| Formula | Symmetry | Case | Functional | Remark | Result |
|---|---|---|---|---|---|
| MgCuZn | Imma, orthorhombic | - | DFT (r2SCAN) | - | density of states within about 0.4 eV of the Fermi energy 0.239 states/eV per atom |
| ZrVH4 | R-3m | - | DFT-LDA | - | density of states within about 0.4 eV of the Fermi energy 0.524 states/eV per atom |
| MoFe2B4 | Immm, orthorhombic | neutral V_B (9-fold site), 35 atoms/cell | DFT (PBEsol) | - | density of states within about 0.4 eV of the Fermi energy 0.564 states/eV per atom; spin polarization around the Fermi energy -49.31 %; net magnetic moment of the simulation cell (spin only) 9.479 Bohr magnetons; highest spin magnetic moment among all atomic sites 1.787 Bohr magnetons |
| EuAgAs | P6_3/mmc, hexagonal | - | DFT (PBEsol) | doubtful | density of states within about 0.4 eV of the Fermi energy 0.164 states/eV per atom; spin polarization around the Fermi energy 82.10 % |
| iridium | Cmcm, orthorhombic | - | DFT (PBE) | - | density of states within about 0.4 eV of the Fermi energy 1.167 states/eV per atom |
| MoReS4 | - | neutral V_Re in a sheet, 36 atoms/cell | DFT-LDA | - | density of states within about 0.4 eV of the Fermi energy 0.185 states/eV per atom |
| Pd2GeSi | Pmn2_1, orthorhombic | - | rev-vdW-DF2 | - | density of states within about 0.4 eV of the Fermi energy 0.282 states/eV per atom |
| rutile manganese dioxide | - | vanadium on the manganese site, sublattice concentration 1/8 | DFT (PBE) | - | density of states within about 0.4 eV of the Fermi energy 0.206 states/eV per atom; spin polarization around the Fermi energy 22.09 %; net magnetic moment of the simulation cell (spin only) 3.354 Bohr magnetons; highest spin magnetic moment among all atomic sites 2.543 Bohr magnetons |
| Ca2Ni5Zn5 | P-3m1, trigonal | - | PBE+rVV10L | - | density of states within about 0.4 eV of the Fermi energy 0.606 states/eV per atom |
| In3P2As | P-3m1, trigonal | neutral V_In (next to 3 As and 3 P), 24 atoms/cell | DFT (PBEsol) | doubtful | density of states within about 0.4 eV of the Fermi energy 0.549 states/eV per atom |
| Nb3CN2 | R32 | neutral C vacancy, 24-atom cell | DFT (PBE) | - | density of states within about 0.4 eV of the Fermi energy 0.314 states/eV per atom |
| CdSnSb2 | R3m, rhombohedral | - | DFT (PBE) | - | density of states within about 0.4 eV of the Fermi energy 0.227 states/eV per atom |
| GeSi7C4 | P3m1, trigonal | - | DFT (PBE) | - | density of states within about 0.4 eV of the Fermi energy 0.192 states/eV per atom |
| C14 TaCr2 | - | - | optB88-vdW | - | density of states within about 0.4 eV of the Fermi energy 0.989 states/eV per atom |
| Li2MgBi | P4/mmm | Sb substituting for Bi, 1 in 8 | r²SCAN+rVV10 | doubtful | density of states within about 0.4 eV of the Fermi energy 0.213 states/eV per atom |
| PtSSe | P3m1, trigonal | - | rVV10 | - | density of states within about 0.4 eV of the Fermi energy 0.191 states/eV per atom |